transition-state theory with Eckart tunneling on PW6B95-D3(BJ)//ωB97X-D3(BJ) gives the formation of SiH2N(CH3)2 and H2O from SiH3N(CH3)2 and OH via gas-phase abstraction (remark: overstated, as the saddle lies below the reactants) a decadic logarithm of the reaction rate constant in cm³ per molecule per second at 100 °C in the high-pressure limit of -11.0, a decadic logarithm of the reaction rate constant in cm³ per molecule per second at 200 °C in the high-pressure limit of -11.3, a decadic logarithm of the reaction rate constant in cm³ per molecule per second at 300 °C in the high-pressure limit of -11.5 and a decadic logarithm of the reaction rate constant in cm³ per molecule per second at 400 °C in the high-pressure limit of -11.6.

r2SCAN+rVV10 gives tetragonal (P4mm) PbTiO3(001) sandwiched between short-circuited Ir(001) electrodes (17 cation planes thick, ending in PbO, fcc Ir strained to fit the film, abrupt single-domain model, planes counted from the interface that the polarization points away from) (remark: not checked against measurements) a layer-resolved density of states at EF for cation layer 7 of 6.8e-06 per eV per cation, a layer-resolved density of states at EF for cation layer 8 of 1.3e-06 per eV per cation, a layer-resolved density of states at EF for cation layer 9 of 9.7e-07 per eV per cation, a layer-resolved density of states at EF for cation layer 10 of 1.8e-06 per eV per cation, a layer-resolved density of states at EF for cation layer 11 of 5.4e-06 per eV per cation and a layer-resolved density of states at EF for cation layer 12 of 3.7e-05 per eV per cation.

HSE06 on r2SCAN geometries gives an O atom (bonded to 2 In and 2 Ga at 1.82 to 2.62 Å) in amorphous In-Ga oxide (In:Ga = 1:2) (defect-free, quenched sample 2) (remark: such values missed their lab check; a learned potential made the glass; the sign means little, as η is near 1) a NQCC C_Q for ¹⁷O of 3.53 MHz.

r2SCAN ΔSCF on r2SCAN+rVV10 geometries gives a Ru atom (in C7H9Ru; bonded to 5 C, and to 3 O of the surface) of the adsorbed product of the step O-H* + Ru(EtCp)2 → O-Ru(EtCp)* + EtCpH on hydroxylated α-Al2O3(0001) slab carrying 15.3 bridging OH groups per square nanometer of surface (coverage 0.73 per nm²) (remark: not checked against measurements; the product may have lower forms; less sure for a transition metal in a compound) a core-level Ru 3d5/2 binding-energy shift (relative to Ru bonded to 10 C in gaseous Ru(EtCp)2) of -1.14 eV, an initial-state part of the Ru 3d5/2 shift (relative to Ru bonded to 10 C in gaseous Ru(EtCp)2) of -0.69 eV and a final-state (screening) part of the Ru 3d5/2 shift (relative to Ru bonded to 10 C in gaseous Ru(EtCp)2) of -0.45 eV.

ωB97M-V//ωB97X-D3(BJ) predicts that gaseous pyridine has a first vertical ionization energy of 9.67 eV and an adiabatic ionization energy of 9.12 eV.

ωB97M-V//ωB97X-D3(BJ) gives gaseous RhO2 (name: rhodium dioxide) (remark: spin-contaminated) a Rh 4d AO contribution to the ionized MO (vertical ionization) of 35 %, a Rh 5s AO contribution to the ionized MO (vertical ionization) of 31 %, an O 2p AO contribution to the ionized MO (vertical ionization) of 29 %, a vacated-MO fraction outside the free atoms' occupied AO shells (vertical ionization) of 5 % and a root-mean-square radius of the orbital emptied on vertical ionisation of 1.5 angstrom.

DFT (r2SCAN) predicts that rocksalt ZrN (remark: not checked against measurements) has a (ħω_p)² of 79.4 eV².

HSE06 on r2SCAN geometries gives an O atom (bonded to 3 Ga at 1.84 to 1.88 Å) (the lower in coupling of 2 such) in amorphous oxide of Ga and Zn in the atomic ratio 5:1 (defect-free, quenched sample 1) (remark: such values missed their lab check; a learned potential made the glass) a NQCC C_Q for ¹⁷O of 5.68 MHz.

r2SCAN+rVV10 predicts that monoclinic (P21/c) HfO2 with Ti on 6.25% of the cation sites (clamped to the polar phase's (001) plane at +1% biaxial strain, in its own lowest orientation, one quasi-random Hf30Ti2O64 cell) has a density ρ of 9.847 g/cm3 and an effective IR-active phonon frequency of 330 1/cm.

hybrid DFT (HSE06) gives the tantalum interstitial (Ta_i) in GaSb (with the pure elements as reservoirs) (remark: an unsure finite-size correction; a lower state may be missing; a hybrid suits this metal reservoir poorly; not checked against measurements) a defect formation energy E^f for a mid-gap Fermi level of 3.60 eV, a thermodynamically stable charge state at EF = E_VBM + Eg/2 of 2 e, an E_f(q = +2, EF = E_VBM) of 2.72 eV, an E_f(q = +1, EF = E_VBM) of 3.21 eV and an E_f(q = 0, EF = E_VBM) of 3.98 eV.

ωB97X-D3(BJ) predicts that the abstraction transition state of Nb(CH3O)5(g) + H(g) → Nb(CH3O)4(HCHO)(g) + H2(g) (doublet path) has a magnitude of ν_imag of 1296 1/cm, a Σq_Hirshfeld (atoms of reactant 1) of 0.05 e and a net unpaired spin population on the atoms from the first reactant of 0.54.

r2SCAN-D4//ωB97X-D3(BJ) gives gaseous CHClBr2 (name: dibromochloromethane) (remark: not checked against measurements) an adiabatic ionization potential with rearrangement of the cation of 9.92 eV, an adiabatic EA (anion relaxes to weakly associated fragments) of 1.49 eV and a vertical detachment energy of the anion (weakly bound fragments) of 3.47 eV.